Simulation summary

crystal & symmetry & functional & result \\
\hline
Cs₂TlVF₆ & R-3m, rhombohedral & r2SCAN+U & depth of the other spin channel's band edge below the valence band maximum 1.95 eV; opposite-spin CBM relative to the overall CBM 1.20 eV \\
Rb₂K₃US₆ & C2/m, monoclinic & HSE & calculated energy band gap 0.14 eV \\